Calculated properties

[SCAN] O8V3W (P2/m, No. 10), +1.2% shear, axes [010] and [001]: magnetic moment per atom = 0.35 μB per atom
[PET-MAD-S 1.6 (machine-learned potential)] C2ClFLa2P4 (Pm, No. 6) (remark: doubtful: it relaxed to a cell whose proportions differ from the given one's by over 8%): G_VRH = 15.71 GPa, VRH Young's modulus = 42.07 GPa, isotropic Poisson ratio (VRH) = 0.339, longitudinal sound velocity v_l (polycrystalline) = 4.242 km/s, v_t (polycrystal) = 2.093 km/s, Θ_D (elastic) = 248.8 K
[PET-MAD-S 1.6 (machine-learned potential)] Pt3Ga2 (P-3m1) (remark: doubtful: this method may have relaxed the cell to another structure than the given one): lowest optical-branch frequency at the BZ center (negative for an imaginary mode) = 73.16 cm^-1
[HSE06 hybrid DFT] Ru2Ta3 (R-3m, No. 166): calculated energy band gap = 0.00 eV